gamma′-vanadium pentoxide, metal: Li, start: crystal / r²SCAN+U / Q_red (first step, Li uptake): 147 mAh/g